Simulation summary

PBE0-D3(BJ)//ωB97X-D3(BJ) gives the gas-phase dissociative ionization e⁻ + AlH2(SiMe3) → AlH(SiMe3) + H⁺ + 2 e⁻ (remark: not checked against measurements) a thermochemical threshold energy at 0 K of 16.90 eV.
detailed balance with unit sticking on rev-vdW-DF2 gives SiCl4 adsorbed on the Co(0001) surface (remark: this method missed its lab check on binding energies) a log10 of the desorption rate constant in s⁻¹ (200 °C) of 11.7, a log10 of the desorption rate constant in s⁻¹ (300 °C) of 12.3 and a log10 of the desorption rate constant in s⁻¹ (400 °C) of 12.7.
r²SCAN+rVV10 gives the reaction CF3C2H4SH → C3H4F3S* + H* (by S-H scission) on amorphous Al2O3 with 7.2 OH per nm² (1.11 nm² cell) (remark: one patch of a glass that a learned potential made; the slab has a lower form) a H-O distance at the transition state (a bond that the reaction forms) of 1.25 Å, a S-Al distance at the transition state (a bond that the reaction forms) of 2.39 Å, a S-H distance at the transition state (a bond that the reaction breaks) of 1.68 Å and a lower bound on the transition state's imaginary frequency of 923 cm-1.
DFT-r2SCAN predicts that an O atom (bonded to 1 In and 2 Ga; 3.79 Å from the defect) at an O vacancy (charge +2; the missing O was bonded to 3 Ga; nearest metals Ga at 2.5 Å, Ga at 2.7 Å, Ga at 3.3 Å, Zn at 3.3 Å and Zn at 3.4 Å) in amorphous In-Ga-Zn-O (In:Ga:Zn = 1:2:1) (remark: such values missed their lab check; a learned potential made the glass; includes a lasting rearrangement of the glass; the sign means little, as η is near 1) has a quadrupole coupling C_Q of ¹⁷O of 5.30 MHz and a field-gradient asymmetry η of 0.97.
ωB97M-V/SMD//B3LYP-D4 predicts that the first transition state in the aqueous cleavage of the Si-H bond of Si(SiH3)2(OH)-H (a cluster model of silicon) by HF2⁻ (3 further explicit waters, etchant at 1 mol/L, associative path; at this point: Si-F forms) has a Si-H Wiberg bond order (bond to the leaving group) of 0.84, an intrinsic atomic orbital charge on the central Si of 0.73 e, an intrinsic atomic orbital charge on the leaving H of -0.24 e and a Si-F Wiberg bond order (forming bond) of 0.18.
r²SCAN ΔSCF on HSE06 geometries predicts that a Si atom (bonded to 4 O at 1.60 to 1.63 Å; 3.1 Å from the defect's centre; 1.4 Å into the amorphous SiO2 from the interface) at interstitial H (charge -1; 3.3 Å into the amorphous SiO2 from the interface) in a stack of Si0.75Ge0.25(001)/SiO2 heterostructure with the Si0.75Ge0.25 epitaxially strained to Si (remark: atoms' shifts narrowly missed their lab check; one small model of the interface; the alloy is an ordered stand-in; a bond of the stack has broken; the frozen core made Si's shifts 12% too large in test molecules) has a core-level Si 2p binding-energy shift (relative to the same atom without the defect) of -0.31 eV.
r²SCAN+rVV10 predicts that the reaction O-H* + HfCl4 → O-HfCl3* + HCl at a full inhibitor layer of methanesulfonic acid (bound by MeSO3H + OH* → CH3SO3* + H2O; 4.2 per nm²), less one molecule per cell, on amorphous HfO2 with 6.7 OH/nm² (1.19 nm² cell) (remark: one patch of a glass that a learned potential made; the reference layer relaxed to a lower form) has a reacting H-Cl distance at the transition state of 1.31 Å, a reacting Hf-O distance at the transition state of 2.03 Å, a reacting O-H distance at the transition state (shortest of 3) of 0.97 Å, a reacting O-H distance at the transition state (longest of 3) of 3.92 Å and a reacting Hf-Cl distance at the transition state of 2.81 Å.
DFT-PBEsol gives the Σ25 (430)[001] symmetric tilt grain boundary in diamond-cubic Si (remark: from thin grains and few k-points, so it can be tenths of an eV off; may depend on the cell's size) a highest occupied level relative to the bulk valence band maximum of 0.11 eV and a lowest empty level relative to the bulk conduction band minimum of 0.08 eV.
DFT-HSE06 gives substitutional Au (Au_Ge) in Ge (net spin 0 μB at charge +1 and 1 μB at charge 0) (remark: the spin is unsure; such values missed their lab check) an emission width at 0 K (electron capture at charge +1) of 0.05 eV.
r²SCAN+rVV10 predicts that trimethylindium adsorbed on a full inhibitor layer of aniline (bound by aniline → C6H6N* + ½ H2; 2.6 per nm²), less one molecule per cell, on clean (110) surface of molybdenum (1.54 nm² cell) has a shortest distance from the molecule's C to the surface's Mo of 2.30 Å, a shortest distance from the molecule's In to the surface's Mo of 2.93 Å, a height of the precursor's In above the undisturbed layer's top heavy atom of 0.1 Å and a net Bader charge of the adsorbed molecule of -0.62 e.
LAK on r²SCAN geometries gives an O atom (bonded to 2 Ga and 1 Zn; 2.75 Å from the defect) at an O vacancy holding two H (charge +2; as one H on metal and a hydroxyl; the missing O was bonded to 1 Ga and 2 Zn; nearest metals Ga at 1.8 Å, Zn at 2.5 Å, Zn at 2.8 Å, In at 3.1 Å and Ga at 3.7 Å) in low-density amorphous InGaZnO4 (4.75 g/cm³) (remark: such values missed their lab check; a learned potential made the glass) a quadrupole coupling C_Q of ¹⁷O of 5.16 MHz.
B3LYP-D4/C-PCM with no outer waters gives the [Mn(C3H4N2)(H2O)5]2+ cation in aqueous media (octahedral, sextet, ligand bound by 1 ring N, protonated at ring N; ligand, in any protonation state: imidazole) a O-H bond length of the most positive H of 0.971 Å, a zero-point energy of 505.6 kJ/mol and a coordination number of Mn of 6.